First-principles data

TiW (Fd$\bar{3}$m), in the VW lattice | r2SCAN meta-GGA | softest optical mode frequency at q = 0 (negative if unstable) 178.1 cm^-1
IrNi (Pmmn) | MACE-MPA-0 (machine-learned potential) | softest optical mode frequency at q = 0 (negative if unstable) 122.6 cm^-1
BaMgAsH (P4/nmm) | DFT (PBEsol) | softest optical mode frequency at q = 0 (negative if unstable) 74.32 cm^-1
ZrNi$_2$Si$_2$ (I4/mmm), biaxial ε$_∥$ = -1.5%, (110) plane | PET-OMat-S (machine-learned potential) | softest optical mode frequency at q = 0 (negative if unstable) 155.3 cm^-1